crystal  theory  remark  result
amorphous GeTeSe (atomic ratio Ge:Te:Se = 16:22:62)  r2SCAN with HSE06's shift  a learned potential made the glass; this method failed a lab check: Tauc gap, between like materials  theoretical Tauc gap 1.28 eV
amorphous Zr–Hf–Y–O–N (14.1 at.% Zr, 13.7 at.% Hf, 12.5 at.% Y, 30.5 at.% O and 29.3 at.% N)  r2SCAN with HSE06's shift  a learned potential made the glass  theoretical Tauc gap 3.31 eV; refractive index at 633 nm 2.452
amorphous GaGeSe (atomic ratio Ga:Ge:Se = 19:28:53)  r2SCAN with HSE06's shift  a learned potential made the glass; this method failed a lab check: Tauc gap, between like materials  theoretical Tauc gap 1.13 eV
amorphous Hf–Zr–Lu–Si–O–N (18.9 at.% Hf, 10.8 at.% Zr, 4.5 at.% Lu, 3 at.% Si, 44.6 at.% O and 18.2 at.% N)  r2SCAN with HSE06's shift  a learned potential made the glass  theoretical Tauc gap 3.62 eV; refractive index at 633 nm 2.286
amorphous Zr–Si–O (23.7 at.% Zr, 9.7 at.% Si and 66.7 at.% O)  r2SCAN with HSE06's shift  a learned potential made the glass  theoretical Tauc gap 5.33 eV; refractive index at 633 nm 1.975
amorphous Al–Hf–O (33.5 at.% Al, 5.4 at.% Hf and 61.1 at.% O)  r2SCAN with HSE06's shift  a learned potential made the glass  theoretical Tauc gap 5.93 eV; refractive index at 633 nm 1.751
amorphous Zr50Al27Si17Hf6 oxide  r2SCAN with HSE06's shift  a learned potential made the glass  theoretical Tauc gap 5.40 eV; refractive index at 633 nm 1.957
amorphous GeSbS (atomic ratio Ge:Sb:S = 5:58:37)  r2SCAN with HSE06's shift  a learned potential made the glass; this method failed a lab check: Tauc gap, between like materials  theoretical Tauc gap 0.439 eV
amorphous Al–Hf–O (33 at.% Al, 5.8 at.% Hf and 61.2 at.% O)  r2SCAN with HSE06's shift  a learned potential made the glass  theoretical Tauc gap 5.97 eV; refractive index at 633 nm 1.770
amorphous Si–P–O (26.5 at.% Si, 5.8 at.% P and 67.6 at.% O)  r2SCAN with HSE06's shift  a learned potential made the glass  theoretical Tauc gap 7.85 eV; refractive index at 633 nm 1.483
amorphous Hf–Al–O–N (28.9 at.% Hf, 5.9 at.% Al, 61.9 at.% O and 3.3 at.% N)  r2SCAN with HSE06's shift  a learned potential made the glass  theoretical Tauc gap 4.81 eV; refractive index at 633 nm 2.086
amorphous As40Se43Te17  r2SCAN with HSE06's shift  a learned potential made the glass; this method failed a lab check: Tauc gap, between like materials  theoretical Tauc gap 1.21 eV
amorphous Al–Si–Hf–Zr–O (24.3 at.% Al, 6 at.% Si, 3.7 at.% Hf, 3.4 at.% Zr and 62.6 at.% O)  r2SCAN with HSE06's shift  a learned potential made the glass  theoretical Tauc gap 5.78 eV; refractive index at 633 nm 1.752
amorphous La–Sc–O (20 at.% La, 20 at.% Sc and 60 at.% O)  r2SCAN with HSE06's shift  a learned potential made the glass  theoretical Tauc gap 5.21 eV; refractive index at 633 nm 2.097
amorphous Zr–Y–Sr–Hf–O (15.1 at.% Zr, 9.5 at.% Y, 8.7 at.% Sr, 4.5 at.% Hf and 62.2 at.% O)  r2SCAN with HSE06's shift  a learned potential made the glass  theoretical Tauc gap 5.26 eV; refractive index at 633 nm 2.021
amorphous Al–Hf–La–Y–O (16.8 at.% Al, 9.2 at.% Hf, 8 at.% La, 4.2 at.% Y and 61.8 at.% O)  r2SCAN with HSE06's shift  a learned potential made the glass  theoretical Tauc gap 5.86 eV; refractive index at 633 nm 1.911